TiHf2S3Se3 (space group R3, no. 146) / DFT-HSE06 / calculated direct gap Eg,dir: 1.578 eV / hole conductivity effective mass (directional harmonic mean): 0.275 m_0
ordered Cd0.8Hg0.2Se (space group I4/mmm, no. 139) / PET-OMat-S (machine-learned potential) / elastic stiffness c44: 24.27 GPa / Poisson's ratio (Hill): 0.300 / polycrystalline longitudinal elastic wave velocity vl: 3.592 km/s / vt (polycrystal): 1.919 km/s / ΘD (elastic): 221.4 K
indium selenobromide (InSeBr) (space group P6_3mc, no. 186) / DFT (LDA) (remark: doubtful: the cell is unstable against strain in DFT) / compression modulus: 28 GPa
In2Se (space group Fmm2) / DFT-PBEsol / lattice constant a: 4.349 angstrom / unit cell dimension b: 11.68 angstrom / unit-cell parameter c: 6.271 angstrom / mass per unit volume: 6.439 g cm⁻³ / mean distance to the closest neighbouring atom: 2.874 angstrom / shortest bond length from In to its first coordination sphere: 2.874 angstrom [measured: In2Se (phase not stated): density 6.17 g/cm³]
β-stannous sulfide / DFT-r2SCAN / hole conductivity effective mass (directional harmonic mean): 0.132 m_0 [measured: SnS (orthorhombic, Pnma): hole mass 0.95 m_e (density-of-states)]
MgAl2N (space group P6_3/mmc, no. 194) / SevenNet-0 (machine-learned potential) (remark: doubtful: it relaxed to a cell whose proportions differ from the given one's by over 8%) / G_VRH: 11.83 GPa / Young's modulus (Voigt–Reuss–Hill average): 33.88 GPa / elastic stiffness c11: 141.0 GPa / elastic stiffness c12: 113.5 GPa / elastic stiffness c13: 56.59 GPa / elastic stiffness c33: 80.71 GPa
YAg2Ga2 (space group I4/mmm) / DFT-r2SCAN / mass per unit volume: 7.423 g cm⁻³ / mean distance to the closest neighbouring atom: 2.744 angstrom / lattice constant a: 4.049 angstrom / unit-cell parameter c: 12.12 angstrom / ⟨d⟩ from the Ga site to its 8 NNs: 2.752 angstrom
Ga2TeSe (space group P-3m1), at 8 GPa / HSE06+D3 / volumetric change: -16.72 %
CdAl2GeO6 (space group P-3m1, no. 164) / SOGGA / calculated band gap: 0.0 eV
Sn4S6SeTe (space group R3m, no. 160), shear strain of +5.4% between the [11-20] and [0001] directions / DFT-r2SCAN / E(ε) − E(0): 6.073 meV per atom / tangential stress: 1.413 GPa
cobaltic chloride (CoCl3) (space group C2/m, no. 12) / r2SCAN+rVV10 / absorption edge at α = 10 μm⁻¹: 1.943 eV / R(589 nm): 28.30 % / real part of the complex refractive index at 589 nm: 3.071 / extinction coefficient k at 589 nm: 0.748 / real part of the complex refractive index at 193 nm: 1.281 / extinction coefficient k at 193 nm: 1.288
GaAl5As4Sb2 (space group P3m1, no. 156) / AM05 (remark: doubtful: it includes the strain energy of another functional's geometry) / formation energy from the elements: -0.2 eV/atom
ThSi2-type yttrium disilicide (space group I4_1/amd, no. 141) / DFT-PBEsol / formation energy from the elements: -0.6 eV/atom
Mg2Ga6N (space group Fm-3m, no. 225) / WC (remark: doubtful: it includes the strain energy of another functional's geometry) / formation energy from the elements: 0.1 eV/atom
Ni5InP (space group P4/mmm, no. 123) / SevenNet-l3i5 (machine-learned potential) / compression modulus: 167 GPa
SrPb2As2 (space group P-3m1, no. 164) / DFT-PBEsol (remark: without LO-TO splitting) / ω_max(Γ): 128 cm^-1
CrPt4Cu3 (space group I4/mmm, no. 139) / BEEF-vdW / electronic density of states near the Fermi level (within about 0.2 eV): 0.614 states/eV per atom / spin polarization ratio near the Fermi energy: 22.88 % / largest local spin magnetic moment μ_spin: 2.527 μB
orthorhombic perovskite yttrium orthoscandate, -3% [001] uniaxial strain / G0W0+BSE (remark: doubtful: the step to a band edge, which was taken from another method's bands, may not hold here) / first bright exciton energy EX: 6.271 eV / absorption edge at α = 10 μm⁻¹: 6.111 eV
Sc3CoCd (space group P6_3/mmc, no. 194) / DFT-HSE06 / electronic density of states near the Fermi level (within about 0.2 eV): 0.723 states/eV per atom
high quartz (silicon(IV) oxide), -1.2% [0001] uniaxial strain / G0W0+BSE / Eb (lowest direct exciton): 1.169 eV / n at 589 nm including e–h interaction: 1.524 [measured: unstrained SiO2 (high-temperature quartz, P6222): refractive index 1.535 (at 589 nm, mean index); unstrained SiO2 (α-quartz, P3121): exciton binding energy 0.6 eV (single crystal, approximate, absorption edge minus first exciton peak)]
VCoGe2 (space group P4/nmm, no. 129), biaxially strained by +0.5% in the (001) plane / SevenNet-l3i5 (machine-learned potential) / E(ε) − E(0): 0.487 meV per atom / ⟨σ∥⟩ (tension positive): 1.096 GPa
osmium tetraphosphide (OsP4) (space group C222_1, no. 20) / DFT-HSE06 / calculated band gap: 1.4 eV [measured: OsP4 (r, CdP4 type, P21/c): band gap 0.4 eV (powder, 300 to 500 K, thermal gap, twice the resistivity activation energy, resistivity vs temperature)]
Sc5P4S (space group I4/mmm) / DFT-r2SCAN / electronic density of states near the Fermi level (within about 0.2 eV): 0.190 states/eV per atom / G_VRH: 72.80 GPa / Young's modulus (Voigt–Reuss–Hill average): 176.9 GPa / elastic stiffness c11: 195.4 GPa / elastic stiffness c12: 77.40 GPa / elastic stiffness c13: 38.06 GPa
LaAsO3 (space group R3m) / DFT (LDA) (remark: doubtful: it relaxed to a cell whose proportions differ from the given one's by over 8%) / volume: 19 Å³ per atom